Computed values

SiGe<sub>2</sub>N<sub>4</sub> (P2<sub>1</sub>/m) / HSE06@PBE / calculated minimum direct band gap 4.183 eV